Calculated properties

According to rev-vdW-DF2, the reaction of adsorbed MoO2Br2 with adsorbed Si to form adsorbed MoO2Br and adsorbed SiBr on the Si-terminated (110) facet of Mo5Si3 has a breaking Mo-Br bond distance at the TS of 3.03 angstrom, a Br–Si distance in the transition state, forming bond of 2.58 angstrom, a magnitude of the imaginary vibrational wavenumber at the saddle point, slab kept rigid of 75 cm^-1, a q_ads(TS), net Bader charge of -1.93 e and a zero-point energy correction to the forward activation energy of -0.02 eV.